Computed values

Formula & Symmetry & Functional & Volume [Å³ per atom] \\
\hline
ordered Mg0.5Zn0.5MoP2 & P-3m1, #164 & MACE-MPA-0 (machine-learned potential) & 15.7 \\
ordered Mg0.4Hg0.6S & I-4m2, #119 & PET-OMAD-S (machine-learned potential) & 24.1 \\